Computed values

Task: estimate the r²SCAN ΔSCF on r²SCAN+rVV10 geometries result for a surface Hf atom (bonded to 6 O and H; 1.7 Å below the adsorbate-free surface's top heavy atom) beside intact adsorbed Hf(NEt2)4 on hydroxylated (-111) face of monoclinic-phase HfO2 bearing 2.3 terminal and 2.3 bridging OH groups per square nanometer (areal coverage of 0.57 per square nanometer) (remark: its lab check passed, but had no case like this; at best metastable, as a reacted form is lower; less sure for a transition metal in a compound).
Answer: Hf 4f7/2 XPS shift due to initial-state effects, measured from the substrate's own peak 0.14 eV